Q: What does GGA-PBEsol give for GeSi4C (Imm2, orthorhombic)?
A: The density of states N(E) averaged over approximately EF ± 0.4 eV is 0.089 states/eV per atom.

Task: estimate the LDA result for an isolated sheet of ZrTaSnSe6.
Answer: theoretical energy band gap 0.0 eV

Task: estimate the GGA-PBE result for an As_Ge center (next to 2 Ge and 2 Si) in ordered Si0.5Ge0.5 (I-4m2, tetragonal) (-0.8% (001) epitaxial strain, dopant fraction 1/15).
Answer: substitution energy E_sub 0.5 eV

Task: estimate the GGA-PBEsol result for the (11-20) surface plane of BaHfCCl (R3m, rhombohedral) (7.1 Å slab) (remark: doubtful: the gap is so narrow that the bands may be crossed or inverted).
Answer: theoretical energy band gap 0.0 eV

Q: What does GGA-PBE give for TiCrC2 (R-3m, rhombohedral) (remark: doubtful)?
A: The lowest zone-center optical phonon frequency (negative if imaginary) is 162.2 cm⁻¹.

Task: estimate the PET-OMat-S (machine-learned potential) result for ditantalum silicide (I4/mcm, tetragonal).
Answer: ΔEf -0.6 eV atom⁻¹
In experiments on Ta2Si (I4/mcm), the formation enthalpy is -29.3 kcal/mol (298 K).

Task: estimate the GGA-PBEsol result for MoCoNiSi3 (R3m, rhombohedral).
Answer: a 3.769 Å and c-axis length 19.52 Å

Q: What does SevenNet-0 (machine-learned potential) give for a Si_Al center (site 2 of 2) in ordered Ga0.25Al0.75As (P-3m1, trigonal) (on 1 of 12 sublattice sites)?
A: The substitution energy E_sub is 0.9 eV.

Task: estimate the vdW-DF-cx result for In5P4Sb (R3m) (remark: doubtful: it includes the strain energy of another functional's geometry).
Answer: ΔEf -0.1 eV atom⁻¹

Task: estimate the optB86b-vdW result for an isolated sheet of SnPtS4 (P2/m, monoclinic) (3-layer).
Answer: valence band maximum below the vacuum level 6.1 eV

Q: What does PBE+D3 give for the (11-20) surface of InAlO3 (R3c) (10.3 Å film)?
A: The valence band maximum below the vacuum level is 6.7 eV.

Q: What does GGA-PBE give for a Ru_Pt center (next to 5 Al, 3 Cu and 3 Pt) in Pt2CuAl2 (P3m1, trigonal) (on 1 of 12 sublattice sites) (remark: doubtful: it includes the strain energy of another functional's geometry)?
A: The substitution energy E_sub is 1.4 eV.

Q: What does GGA-PBE give for Bi substituting for Ta in TaNbC2 (P-6m2) (1 in 8) (remark: doubtful: it includes the strain energy of another functional's geometry)?
A: The substitution energy E_sub is 6.5 eV.

Task: estimate the GGA-PBEsol result for the (110) surface of TiSiGe (F222) (4.2 Å film) (remark: doubtful).
Answer: density of states N(E) averaged over approximately EF ± 0.2 eV 0.454 states/eV per atom

Task: estimate the LDA result for an isolated sheet of cobalt chloride (P-3m1, trigonal) (2-layer).
Answer: total magnetic moment per atom 1.0 μB per atom

Task: estimate the r²SCAN result for the (110) surface plane of NiCuSi (F-43m, cubic) (9.5 Å slab).
Answer: theoretical energy band gap 0.0 eV

Q: What does GGA-PBE give for NaLiS3 (Cmc21) (remark: doubtful: it includes the strain energy of another functional's geometry)?
A: The ΔEf is -0.7 eV atom⁻¹.

Task: estimate the GGA-PBE result for Sn2Si3Ge (Cm, monoclinic).
Answer: volume 26 Å^3/atom

Task: estimate the r2SCAN+rVV10 result for an isolated sheet of WHfSe4 (Cm, monoclinic) (1-layer) (remark: doubtful: it includes the strain energy of another functional's geometry).
Answer: ΔEf -0.8 eV atom⁻¹

Task: estimate the HSE03 result for 3R-WS2 (R3m).
Answer: theoretical energy band gap 1.3 eV
In experiments on it, the optical gap is 2.07 eV (3R).

Q: What does r²SCAN give for the (10-10) surface plane of ordered Sn0.5Ge0.5 (P-3m1, trigonal) (d_slab = 3.7 Å, hydrogen termination)?
A: The valence band maximum below the vacuum level is 4.6 eV.

Q: What does LDA give for KRbSr2Cl6 (Cmmm)?
A: The theoretical energy band gap is 4.4 eV.

Task: estimate the GGA-PBEsol result for a Zr_Ge center (6-fold site) in cubic spinel germanium nitride (on 1 of 12 sublattice sites).
Answer: a 8.332 Å, mean distance between the dopant and its 6 nearest neighbours 2.131 Å and atomic volume change ΔΩ/Ω0 3.083 %

Task: estimate the GGA-PBE result for TaMoN2 (P-6, hexagonal) (remark: doubtful: the average over energy may be far from the value at the Fermi level itself, and can even change the other way).
Answer: density of states N(E) averaged over approximately EF ± 0.4 eV 0.457 states/eV per atom

Task: estimate the PET-OMat-S+D3(BJ) (machine-learned potential) result for ordered GaP0.5As0.5 (C2/m, monoclinic).
Answer: volume 22 Å^3/atom

Task: estimate the GGA-PBEsol result for In2Al2S5O (C2, monoclinic).
Answer: conduction-band effective mass 0.15 m₀

Q: What does r2SCAN+D3(BJ) give for the (110) surface plane of CsTlClI (P4mm, tetragonal) (6.8 Å slab)?
A: The CBM depth below vacuum is 1.3 eV.

Q: What does PBE+D3(BJ) give for HfNb3S8 (P-3m1, trigonal)?
A: The volume is 19 Å^3/atom.

Q: What does PBE+D3(BJ) give for HfSSe (P-6m2, hexagonal)?
A: The density of states N(E) averaged over approximately EF ± 0.4 eV is 0.226 states/eV per atom.

Q: What does LDA give for ordered Sn0.25Si0.25Ge0.5 (R3m, rhombohedral) (remark: doubtful)?
A: The density of states N(E) averaged over approximately EF ± 0.2 eV is 0.056 states/eV per atom.

Task: estimate the GGA-PBEsol result for a (110) surface slab of cadmium sulfide (around 10 angstroms thick, outermost sulfur swapped out for tellurium).
Answer: valence band maximum below the vacuum level 4.9 eV

Task: estimate the GGA-PBE result for a neutral In vacancy (next to 6 Au, 1 Hf, 2 In and 3 Zr) in HfZr3Au6In6 (Fmm2) (32-atom cell).
Answer: average displacement of first-nearest-neighbor atoms away from the defect site -0.095 Å and max. displacement of host atoms 0.332 Å